Computed values

Compound & Symmetry & Functional & Bulk modulus [GPa] \\
\hline
HfNb3C4 & Pm-3m & PBE & 286 \\